First-principles data

## Hf$_2$S$_2$SeTe [P1], Vac$_{\mathrm{Se}}^{0}$ center (site 2 of 2), supercell size: 24 atoms, reference: pure elements
MACE-MPA-0 (machine-learned potential) results
remark: doubtful: it includes the strain energy of another functional's geometry
defect formation energy: 2.87 eV

## Rb$_2$Mo$_3$As$_3$ [P$\bar{6}$m2], Vac$_{\mathrm{Mo}}^{0}$ center (site 2 of 2), supercell size: 32 atoms, reference: pure elements
DFT (PBEsol) results
defect formation energy: 2.16 eV

## Pb$_2$CdSnS$_4$ [Pmm2], Sn$_{\mathrm{Pb}}^{0}$ center (site 2 of 2), supercell size: 32 atoms, reference: pure elements
DFT (r2SCAN) results
defect formation energy: 0.59 eV

## Ba$_3$Hf$_2$MoO$_9$ [P$\bar{3}$m1], Vac$_{\mathrm{Ba}}^{0}$ center (site 2 of 2), supercell size: 30 atoms, reference: pure elements
DFT (r2SCAN) results
defect formation energy: 4.85 eV

## ZrTa$_3$Ir$_4$Si$_4$ [Pm], Vac$_{\mathrm{Ta}}^{0}$ center (next to 6 Ir, 5 Si, 2 Ta and 2 Zr), supercell size: 24 atoms, reference: pure elements
vdW-DF3-opt1 results
remark: doubtful: it includes the strain energy of another functional's geometry
defect formation energy: 2.93 eV

## PtAgF6 [R-3], neutral Pt-on-Ag antisite, 32-atom cell, from the pure elements
DFT (PBEsol) results
defect formation energy: 1.35 eV

## Sb2SeTe2 [Pnma], neutral Sb-on-Se antisite, 40-atom cell, from the pure elements
DFT (r2SCAN) results
remark: doubtful: it includes the strain energy of another functional's geometry
defect formation energy: 1.56 eV

## Ga$_3$Al$_3$As$_5$Sb [Pm], Vac$_{\mathrm{As}}^{0}$ center (site 2 of 5), supercell size: 24 atoms, reference: pure elements
DFT (PBEsol) results
defect formation energy: 2.89 eV

## LaY$_3$O$_6$ [R3], Vac$_{\mathrm{Y}}^{0}$ center (site 3 of 3), supercell size: 70 atoms, reference: pure elements
hybrid DFT (HSE06) results
defect formation energy: 13.96 eV

## MgLa$_2$YO [P4/mmm], Y$_{\mathrm{La}}^{0}$ center, supercell size: 30 atoms, reference: pure elements
DFT (r2SCAN) results
defect formation energy: 0.03 eV

## TiCo$_2$Se$_3$ [P2$_1$/m], Vac$_{\mathrm{Ti}}^{0}$ center, supercell size: 24 atoms, reference: pure elements
SevenNet-l3i5 (machine-learned potential) results
remark: doubtful: it includes the strain energy of another functional's geometry
defect formation energy: 3.16 eV

## InGa3As2Sb2 [C2], neutral In vacancy, 32-atom cell, from the pure elements
optPBE-vdW results
remark: doubtful: it includes the strain energy of another functional's geometry
defect formation energy: 1.71 eV

## Zr$_3$Pd$_4$Sb$_4$ [P1], Zr$_{\mathrm{i}}^{0}$ center, supercell size: 33 atoms, reference: pure elements
DFT (PBEsol) results
defect formation energy: -1.53 eV

## Ca$_2$PtAu [Fm$\bar{3}$m], N$_{\mathrm{i}}^{0}$ center, supercell size: 32 atoms, reference: pure elements
DFT (PBEsol) results
remark: doubtful
defect formation energy: -0.03 eV

## W$_3$VS$_5$Se$_3$ [P3m1], Va$_{\mathrm{S}}^{0}$ center (site 5 of 5), supercell size: 36 atoms, reference: pure elements
DFT (r2SCAN) results
remark: doubtful: it includes the strain energy of another functional's geometry
defect formation energy: 3.42 eV

## NaAg$_2$SbBr$_6$ [R3], Vac$_{\mathrm{Br}}^{0}$ center (site 1 of 2), supercell size: 30 atoms, reference: pure elements
PET-OMat-S+D3(BJ) (machine-learned potential) results
defect formation energy: 2.70 eV

## KLiCu$_2$Cl$_4$ [I222], Vac$_{\mathrm{Cl}}^{0}$ center, supercell size: 32 atoms, reference: pure elements
r2SCAN+D3(BJ) results
defect formation energy: 4.39 eV

## ZrPd$_3$Ge$_3$Si [Pm], Vac$_{\mathrm{Ge}}^{0}$ center (next to 4 Ge, 5 Pd and 1 Zr), supercell size: 32 atoms, reference: pure elements
PET-MAD-S 1.6 (machine-learned potential) results
remark: doubtful: it relaxed to a cell whose proportions differ from the given one's by over 8%
defect formation energy: 0.39 eV

## Mg3MnN3 [Cmcm], neutral Mg vacancy (5-fold site), 28-atom cell, from the pure elements
DFT (PBEsol) results
remark: doubtful: it includes the strain energy of another functional's geometry
defect formation energy: 3.09 eV

## AuAg$_{12}$Sn$_6$ [R$\bar{3}$], Ag$_{\mathrm{i}}^{0}$ center, supercell size: 38 atoms, reference: pure elements
hybrid DFT (HSE06) results
remark: doubtful: it includes the strain energy of another functional's geometry
defect formation energy: -0.02 eV

## Mg$_2$CdHgTe$_4$ [I$\bar{4}$], Mg$_{\mathrm{i}}^{0}$ center, supercell size: 32 atoms, reference: pure elements
DFT (r2SCAN) results
defect formation energy: -0.47 eV

## Pu2Ir3Rh3B4 [P6/mmm], neutral Ir-on-Rh antisite, 24-atom cell, from the pure elements
DFT (PBEsol) results
defect formation energy: 0.09 eV

## Sc$_4$Rh$_2$PtGa [R$\bar{3}$m], Vac$_{\mathrm{Ga}}^{0}$ center, supercell size: 32 atoms, reference: pure elements
vdW-DF-cx results
remark: doubtful: it includes the strain energy of another functional's geometry
defect formation energy: 1.53 eV

## La$_2$Ni$_2$Ga [Cmmm], Vac$_{\mathrm{Ni}}^{0}$ center, supercell size: 30 atoms, reference: pure elements
SOGGA results
remark: doubtful: it includes the strain energy of another functional's geometry
defect formation energy: 0.73 eV

## Sc$_3$TlB [Pm$\bar{3}$m], Tl$_{\mathrm{Sc}}^{0}$ center, supercell size: 35 atoms, reference: pure elements
hybrid DFT (HSE06) results
remark: doubtful: it includes the strain energy of another functional's geometry
defect formation energy: 1.16 eV

## YAu$_3$Ga$_2$ [P$\bar{1}$], Y$_{\mathrm{Au}}^{0}$ center (next to 3 Au, 5 Ga and 2 Y), supercell size: 24 atoms, reference: pure elements
DFT (r2SCAN) results
remark: doubtful: it includes the strain energy of another functional's geometry
defect formation energy: 0.28 eV

## Ti$_7$Al$_6$ [R$\bar{3}$m], Vac$_{\mathrm{Ti}}^{0}$ center (15-fold site), Al-rich limit, 52-atom supercell
BEEF-vdW results
remark: doubtful: it includes the strain energy of another functional's geometry
defect formation energy: 3.03 eV

## Hf$_4$SSe$_7$ [P3m1], Vac$_{\mathrm{Se}}^{0}$ center (site 2 of 7), supercell size: 36 atoms, reference: pure elements
rev-vdW-DF2 results
defect formation energy: 3.62 eV

## Ti3VSi2Ge2 [Pmmm], neutral Si vacancy, 32-atom cell, from the pure elements
DFT (r2SCAN) results
defect formation energy: 1.79 eV

## CsKZnSn [P2$_1$/m], Sn$_{\mathrm{Zn}}^{0}$ center, supercell size: 32 atoms, reference: pure elements
hybrid DFT (HSE06) results
defect formation energy: 0.49 eV

## Mg2Si [P-62m], neutral Si vacancy (site 1 of 2), 54-atom cell, Mg-rich
PET-MAD-S 1.6 (machine-learned potential) results
defect formation energy: 1.33 eV

## Fe3RhCo2 [P4/mmm], neutral Fe-on-Co antisite, 24-atom cell, from the pure elements
DFT (r2SCAN) results
defect formation energy: 0.15 eV